With r2SCAN+rVV10, we obtain for TaN(10-10) [P-6m2] on top of Ca4Bi2O(001) [I4/mmm] a shortest distance across of 2.64 Å and an interface dipole of 1.22 eV. With r2SCAN+rVV10, we obtain for Cmcm ZrSi2(010) on P63/mmc SrCuAs(10-10) a shortest distance across of 2.29 Å and an interface dipole of 1.34 eV. With r2SCAN+rVV10, we obtain for SrZnF4(112) [I41/a] on top of Si(111) [Fd-3m], coincidence cell 2 a shortest distance across of 1.66 Å. With r2SCAN+rVV10, we obtain for Im-3m Ta(111) on F-43m ZnSe(111)A, fit 2 a shortest distance across of 2.53 Å and an interface dipole of -0.409 eV. Calculations on TiAl(001) [P4/mmm] on top of Ga4GeO8(20-1) [C2/m] with r2SCAN+rVV10 yield a shortest distance across of 1.98 Å and an interface dipole of -1.75 eV. With r2SCAN+rVV10, we obtain for Cu(111) [Fm-3m] on top of SiSe2(100) [Ibam], coincidence cell 4 a shortest distance across of 2.46 Å and an interface dipole of 0.934 eV. With r2SCAN+rVV10, we obtain for P63/mmc C(0001) on Fm-3m LiI(100) a shortest distance across of 3.71 Å and an interface dipole of -0.188 eV. Calculations on NiTe2(0001) [P-3m1] on top of LaCuOS(001) [P4/nmm] with r2SCAN+rVV10 yield a shortest distance across of 2.48 Å and an interface dipole of 0.328 eV. With r2SCAN+rVV10, we obtain for P-3m1 SiTe2(0001) on P-4m2 AlGaAs2(112) [zincblende (110)] a shortest distance across of 2.61 Å and an interface dipole of 0.260 eV. With r2SCAN+rVV10, we obtain for R-3m Sb2Te2Se(0001) on Fd-3m Si(111) a shortest distance across of 2.61 Å. With r2SCAN+rVV10, we obtain for R-3 BiI3(01-12) on P41212 SiO2(101) a shortest distance across of 2.08 Å and an interface dipole of -2.46 eV. Calculations on Sn(100) [I41/amd] on top of AlInP2(100) [P-4m2] [zincblende (110)] with r2SCAN+rVV10 yield a shortest distance across of 2.64 Å and an interface dipole of -0.621 eV. Calculations on Y2Si2O7(010) [C2/m] on top of Au2O3(110) [Fdd2] with r2SCAN+rVV10 yield a shortest distance across of 1.97 Å. Calculations on Fm-3m TiN(100) on I-42d AgInTe2(001) with r2SCAN+rVV10 yield a shortest distance across of 2.87 Å and an interface dipole of -2.95 eV. With r2SCAN+rVV10, we obtain for YSi2(001) [I41/amd] on top of CaSe(100) [Fm-3m] a shortest distance across of 2.80 Å and an interface dipole of 0.896 eV. With r2SCAN+rVV10, we obtain for Pd(111) [Fm-3m] on top of SrMg2Sb2(0001) [P-3m1] a shortest distance across of 2.58 Å and an interface dipole of 2.00 eV.